We ran r2SCAN on Pr3Si2O7Cl3 [#4] and found that its Kurtz–Perry effective second-harmonic generation coefficient d_KP is 1.18 pm/V, its maximum second-order NLO coefficient d for co-polarized fundamental and SH waves is 2.05 pm/V and its Miller's rule coefficient Δ is 0.066 pm/V.